Simulation summary

Formula; Space group; Theory; Formation energy [eV/atom]
BaCa₃Cu; No. 63; DFT-r2SCAN; -0.03